formula  space group  case  method  remark  result
monoclinic AcPd2Bi2  P21/m  -  the Boltzmann equation for a metal (r²SCAN, scaled by Ziman's formula, with PBEsol's spin-orbit correction)  -  phonon-limited resistivity at 77 K by Ziman's formula in r2SCAN, with any correction for spin-orbit coupling 17.26 μΩ cm
tetragonal Al2BiP  I-42d  -  hybrid DFT (HSE06)  -  lattice thermal conductivity along a at 300 K by the Boltzmann equation in HSE06 24.18 W/(m K); lattice thermal conductivity along b at 300 K by the Boltzmann equation in HSE06 24.18 W/(m K); lattice thermal conductivity along c at 300 K by the Boltzmann equation in HSE06 20.44 W/(m K); free path beyond which half of the heat is carried at 300 K by the Boltzmann equation in HSE06 755.4 nm; mean lattice thermal conductivity with one isotope of each element at 300 K by the Boltzmann equation in HSE06 22.93 W/(m K); share of the heat-carrying phonons' scattering that is by four-phonon collisions at 300 K by the Boltzmann equation in HSE06 8.8 %
monoclinic Li11TiP5  Cm  -  DFT (r2SCAN)  -  electronic permittivity 7.66; lowest optical vibration at Γ 54 cm⁻¹; highest vibration at Γ, with the longitudinal shift 518 cm⁻¹; mean frequency of the polar vibrations 75 cm⁻¹
YAu2Zn3  P6/mmm  -  DFT (r2SCAN)  -  energy of formation -0.54 eV/atom
Ag2GeO3  Cmc21  (100) surface  DFT (r2SCAN)  -  surface energy 0.51 J/m2
tetragonal ScCuIn2  I4/mmm  -  DFT (r2SCAN)  -  volume 19.4 Å³/atom
tetragonal ZrW7  P4/mmm  (112) slab  DFT (r2SCAN)  -  surface energy 3.17 J/m2
tetragonal Ag2MgGeO4  I-4  -  r²SCAN, of the electrons alone, at long wavelengths  -  birefringence 0.048; refractive index 2.032
rhombohedral ZnAlSbSe  R3m  -  Boltzmann equation in r²SCAN+rVV10  -  share of the lattice thermal conductivity that is tunnelling between modes at 300 K by the Boltzmann equation in r2SCAN 0.82 %; ratio of the best direction's lattice thermal conductivity to the worst's at 300 K by the Boltzmann equation in r2SCAN 1.10; lattice thermal conductivity in its worst direction at 300 K by the Boltzmann equation in r2SCAN 9.03 W/(m K); mean width of the phonons, as a share of their frequency, at 300 K by the Boltzmann equation in r2SCAN 1.33 %; mean lattice thermal conductivity in r2SCAN with dispersion forces at 300 K 9.34 W/(m K)
orthorhombic LaFeO3  Pnma  -  Boltzmann equation in r²SCAN  without scattering by spins  ratio of the best direction's lattice thermal conductivity to the worst's at 300 K by the Boltzmann equation in r2SCAN 1.26; lattice thermal conductivity in its worst direction at 300 K by the Boltzmann equation in r2SCAN 3.88 W/(m K); mean lattice thermal conductivity at 300 K by the Boltzmann equation in r2SCAN 4.35 W/(m K); mean lattice thermal conductivity in r2SCAN at 300 K in grains of 20 nm 2.17 W/(m K)
monoclinic La3PTe2  C2/m  -  DFT (r2SCAN)  -  contrast of the reflectance between polarisations at 633 nm 2 points; mean ε2 of the transitions between bands from 800 to 2500 nm 10.1; mean absorption of a small sphere in water from 700 to 1350 nm 20.4 μm² per μm³; mean absorption of a small sphere in water from 400 to 700 nm 8.4 μm² per μm³
rhombohedral NdThCo4  R3m  -  DFT (r2SCAN)  4f moments left out  largest atomic moment 1.59 μB; size of the spin polarisation at Fermi level 0.00 %; lead of parallel spins over the best other order -7 meV per magnetic atom
rhombohedral NaSr3RuO6  R-3c  -  HSE06 with independent particles  -  Abbe number on HSE06's bands 8.7; electronic permittivity by independent particles on HSE06's bands 4.24; absorption coefficient at 193 nm on HSE06's bands 50.24 per μm
cubic Mg3CdS4  P-43m  -  HSEsol  -  electronic permittivity 4.14; lowest optical vibration at Γ 83 cm⁻¹; highest vibration at Γ, with the longitudinal shift 417 cm⁻¹
orthorhombic Sr3Sn5  Cmcm  -  DFT (r2SCAN)  -  shear modulus 21 GPa; Young's modulus 52 GPa
orthorhombic Ti4CN  Imma  -  DFT (r2SCAN)  the magnetic order is undecided  net moment 0.08 μB/atom